Computed values

Within derived from HSE06, and from the study of self-trapping (r2SCAN, with the carrier's self-interaction removed), with any spin-orbit correction, NaKGeO₃ (space group #33) is found to have a theoretical conduction band minimum relative to the small hole polaron level, with any spin-orbit correction to E_g of 2.77 eV.
Within PBEsol, InHf6N3 (space group P21/m) is found to have a magnetization M of 0.00 μB/atom.
CdAg₂SiTe₄ (space group #121) was studied in r²SCAN, where its average volume per atom equals 31.6 Å³ per atom.
WB₂₆N₂₇ (space group #8) was studied in r²SCAN, where its ΔE_f equals -1.24 eV atom⁻¹.
In₃Pt₂K (space group #12) was studied in r²SCAN, where its B_0 equals 70 GPa.
HfSbTe (space group #71) was studied in r²SCAN, where its ΔE_f equals -0.74 eV atom⁻¹.
Within r2SCAN+D4, 2H-WSe2 (space group P63/mmc) is found to have a magnetization M of 0.00 μB/atom.
Zr₅Sb₃Se (space group #193) was studied in r²SCAN, where its magnetization M equals 0.00 μB/atom.